First-principles data

LiSr2ReN4 [P2_1/m, No. 11]
functional: G0W0@r2SCAN (with r2SCAN's spin-orbit coupling added)
calculated spin-orbit-corrected G0W0 minimum direct gap: 3.36 eV
calculated direct QP gap minus fundamental QP gap (G_0W_0, SOC included): 0.03 eV

Tl4CdBr6 [Im-3m, No. 229]
functional: G0W0@r2SCAN (with r2SCAN's spin-orbit coupling added)
calculated spin-orbit-corrected G0W0 minimum direct gap: 4.11 eV
calculated direct QP gap minus fundamental QP gap (G_0W_0, SOC included): 0.00 eV

TlSeH [Cmc2_1, No. 36]
functional: G0W0@r2SCAN (with r2SCAN's spin-orbit coupling added)
calculated spin-orbit-corrected G0W0 minimum direct gap: 2.67 eV
calculated direct QP gap minus fundamental QP gap (G_0W_0, SOC included): 0.24 eV

SrAuSeF [Cmme, No. 67]
functional: G0W0@r2SCAN (with r2SCAN's spin-orbit coupling added)
calculated spin-orbit-corrected G0W0 minimum direct gap: 2.15 eV
calculated direct QP gap minus fundamental QP gap (G_0W_0, SOC included): 0.15 eV

Si4Se3 [R-3]
functional: G0W0@r2SCAN (with r2SCAN's spin-orbit coupling added)
calculated spin-orbit-corrected G0W0 minimum direct gap: 2.16 eV
calculated direct QP gap minus fundamental QP gap (G_0W_0, SOC included): 0.08 eV

Rb2Te2 [Immm, No. 71]
functional: G0W0@r2SCAN (with r2SCAN's spin-orbit coupling added)
calculated spin-orbit-corrected G0W0 minimum direct gap: 2.89 eV
calculated direct QP gap minus fundamental QP gap (G_0W_0, SOC included): 0.46 eV

Sr2TaN3 [Cmc21]
functional: G0W0@r2SCAN (with r2SCAN's spin-orbit coupling added)
calculated spin-orbit-corrected G0W0 minimum direct gap: 2.32 eV
calculated direct QP gap minus fundamental QP gap (G_0W_0, SOC included): 0.04 eV

RbGa3 [I-4m2, No. 119]
functional: G0W0@r2SCAN (with r2SCAN's spin-orbit coupling added)
calculated spin-orbit-corrected G0W0 minimum direct gap: 0.72 eV
calculated direct QP gap minus fundamental QP gap (G_0W_0, SOC included): 0.18 eV

Ge2SeBr2 [Pmn21]
functional: G0W0@r2SCAN (with r2SCAN's spin-orbit coupling added)
calculated spin-orbit-corrected G0W0 minimum direct gap: 2.08 eV
calculated direct QP gap minus fundamental QP gap (G_0W_0, SOC included): 0.43 eV

BaNH [I4mm]
functional: G0W0@r2SCAN (with r2SCAN's spin-orbit coupling added)
calculated spin-orbit-corrected G0W0 minimum direct gap: 3.04 eV
calculated direct QP gap minus fundamental QP gap (G_0W_0, SOC included): 0.00 eV

Na2ZnSnS4 [I-4, No. 82]
functional: G0W0@r2SCAN (with r2SCAN's spin-orbit coupling added)
calculated spin-orbit-corrected G0W0 minimum direct gap: 3.72 eV
calculated direct QP gap minus fundamental QP gap (G_0W_0, SOC included): 0.00 eV

BeAl2Po4 [I-4, No. 82]
functional: G0W0@r2SCAN (with r2SCAN's spin-orbit coupling added)
calculated spin-orbit-corrected G0W0 minimum direct gap: 1.17 eV
calculated direct QP gap minus fundamental QP gap (G_0W_0, SOC included): 0.00 eV

CsLiI2 [Cmc2_1, No. 36]
functional: G0W0@r2SCAN (with r2SCAN's spin-orbit coupling added)
calculated spin-orbit-corrected G0W0 minimum direct gap: 6.14 eV
calculated direct QP gap minus fundamental QP gap (G_0W_0, SOC included): 0.00 eV

Hg2SO4 [P2/c, No. 13]
functional: G0W0@r2SCAN (with r2SCAN's spin-orbit coupling added)
calculated spin-orbit-corrected G0W0 minimum direct gap: 4.95 eV
calculated direct QP gap minus fundamental QP gap (G_0W_0, SOC included): 0.97 eV

AgReO4 [I4_1/a, No. 88]
functional: G0W0@r2SCAN (with r2SCAN's spin-orbit coupling added)
calculated spin-orbit-corrected G0W0 minimum direct gap: 4.18 eV
calculated direct QP gap minus fundamental QP gap (G_0W_0, SOC included): 0.12 eV

LiBiCl4 [P-1, No. 2]
functional: G0W0@r2SCAN (with r2SCAN's spin-orbit coupling added)
calculated spin-orbit-corrected G0W0 minimum direct gap: 4.60 eV
calculated direct QP gap minus fundamental QP gap (G_0W_0, SOC included): 0.23 eV

V2O5 [Pna2_1, No. 33]
functional: G0W0@r2SCAN
calculated spin-orbit-corrected G0W0 minimum direct gap: 2.97 eV
calculated direct QP gap minus fundamental QP gap (G_0W_0, SOC included): 0.11 eV

GaPO4 [I-4, No. 82]
functional: G0W0@r2SCAN (with r2SCAN's spin-orbit coupling added)
calculated spin-orbit-corrected G0W0 minimum direct gap: 8.96 eV
calculated direct QP gap minus fundamental QP gap (G_0W_0, SOC included): 0.37 eV

YBiNb2O8 [C2, No. 5]
functional: G0W0@r2SCAN (with r2SCAN's spin-orbit coupling added)
calculated spin-orbit-corrected G0W0 minimum direct gap: 4.35 eV
calculated direct QP gap minus fundamental QP gap (G_0W_0, SOC included): 0.30 eV

Tl3(BH4)Br2 [C222]
functional: G0W0@r2SCAN (with r2SCAN's spin-orbit coupling added)
calculated spin-orbit-corrected G0W0 minimum direct gap: 3.55 eV
calculated direct QP gap minus fundamental QP gap (G_0W_0, SOC included): 0.57 eV

brannerite-type CdV2O6 [C2/m, No. 12]
functional: G0W0@r2SCAN (with r2SCAN's spin-orbit coupling added)
calculated spin-orbit-corrected G0W0 minimum direct gap: 3.80 eV
calculated direct QP gap minus fundamental QP gap (G_0W_0, SOC included): 0.06 eV

RbBi2F7 [Cmm2, No. 35]
functional: G0W0@r2SCAN (with r2SCAN's spin-orbit coupling added)
calculated spin-orbit-corrected G0W0 minimum direct gap: 6.45 eV
calculated direct QP gap minus fundamental QP gap (G_0W_0, SOC included): 0.12 eV

GaSi3P [R3m, No. 160]
functional: G0W0@r2SCAN (with r2SCAN's spin-orbit coupling added)
calculated spin-orbit-corrected G0W0 minimum direct gap: 1.88 eV
calculated direct QP gap minus fundamental QP gap (G_0W_0, SOC included): 0.50 eV

KInTe2 [I4/mcm]
functional: G0W0@r2SCAN (with r2SCAN's spin-orbit coupling added)
calculated spin-orbit-corrected G0W0 minimum direct gap: 2.41 eV
calculated direct QP gap minus fundamental QP gap (G_0W_0, SOC included): 0.36 eV

Ba2AuN [P-3m1]
functional: G0W0@r2SCAN (with r2SCAN's spin-orbit coupling added)
calculated spin-orbit-corrected G0W0 minimum direct gap: 0.96 eV
calculated direct QP gap minus fundamental QP gap (G_0W_0, SOC included): 0.00 eV

Sr3OI3Cl [P-1, No. 2]
functional: G0W0@r2SCAN (with r2SCAN's spin-orbit coupling added)
calculated spin-orbit-corrected G0W0 minimum direct gap: 5.47 eV
calculated direct QP gap minus fundamental QP gap (G_0W_0, SOC included): 0.00 eV

LiGeTaO5 [Cc, No. 9]
functional: G0W0@r2SCAN (with r2SCAN's spin-orbit coupling added)
calculated spin-orbit-corrected G0W0 minimum direct gap: 6.25 eV
calculated direct QP gap minus fundamental QP gap (G_0W_0, SOC included): 0.00 eV

CaHgO2 [R-3m, No. 166]
functional: G0W0@r2SCAN (with r2SCAN's spin-orbit coupling added)
calculated spin-orbit-corrected G0W0 minimum direct gap: 4.79 eV
calculated direct QP gap minus fundamental QP gap (G_0W_0, SOC included): 0.48 eV

alpha-LiAlH4 [P21/c]
functional: G0W0@r2SCAN
calculated spin-orbit-corrected G0W0 minimum direct gap: 7.66 eV
calculated direct QP gap minus fundamental QP gap (G_0W_0, SOC included): 0.22 eV

CsSbSe2 [C2/c]
functional: G0W0@r2SCAN (with r2SCAN's spin-orbit coupling added)
calculated spin-orbit-corrected G0W0 minimum direct gap: 2.72 eV
calculated direct QP gap minus fundamental QP gap (G_0W_0, SOC included): 0.00 eV

SrGa2AsH2 [Cm]
functional: G0W0@r2SCAN (with r2SCAN's spin-orbit coupling added)
calculated spin-orbit-corrected G0W0 minimum direct gap: 1.59 eV
calculated direct QP gap minus fundamental QP gap (G_0W_0, SOC included): 0.00 eV

LiSeH [Cc, No. 9]
functional: G0W0@r2SCAN (with r2SCAN's spin-orbit coupling added)
calculated spin-orbit-corrected G0W0 minimum direct gap: 5.27 eV
calculated direct QP gap minus fundamental QP gap (G_0W_0, SOC included): 0.00 eV